Computed values

[DFT (r2SCAN)] Mg3CdPd6Si2 (space group R3m, No. 160) (remark: doubtful: the cell and its end members may not have kept one structure): energy of mixing ΔE_mix (reference states: Mg2Pd3Si and Cd2Pd3Si, both in space group R-3m) = -3.919 meV/atom